At the r²SCAN ΔSCF on HSE06 geometries level, a Si atom (bonded to 2 O at 1.64 Å and 2 Si at 2.33 to 2.35 Å; 0.6 Å from the defect's centre; 0.9 Å into the Si from the interface) at a regular Si-Si bond with added F (charge +1; 0.6 Å into the Si from the interface) in a stack of SiO2/Si(001) (model 3) (remark: atoms' shifts narrowly missed their lab check; one small model of the interface; the passivant doesn't stay bonded at the defect; the named bond stays whole, and another breaks; the frozen core made Si's shifts 12% too large in test molecules) shows a Si 2p chemical shift relative to the same atom in the absence of the defect of 0.41 eV.

At the PBEsol ΔSCF on HSE06 geometries level, a Si atom (bonded to 1 N at 1.67 Å and 3 C at 1.89 to 1.90 Å; bonded to the added N; 5.7 Å into the 4H-SiC from the interface at the Si face (0001) of 4H-SiC) at a C vacancy with 3 N in place of 3 Si beside it (charge -3; 3.8 Å into the 4H-SiC from the interface at the Si face (0001) of 4H-SiC) in a stack of SiO2/4H-SiC structure with polar interfaces (remark: atoms' shifts narrowly missed their lab check; one small model of the interface; includes a wider rearrangement of the stack; atoms move off their sites; the frozen core made Si's shifts 12% too large in test molecules) shows an EB(Si 2p) − ⟨EB⟩(Si 2p inside defect-free 4H-SiC) of -0.85 eV, an initial-state (IS) core-level shift ΔEIS of Si 2p, with the mean binding energy inside defect-free 4H-SiC taken as zero of -0.92 eV and a total minus initial-state Si 2p core-level shift, both referenced to the mean line inside defect-free 4H-SiC of 0.07 eV.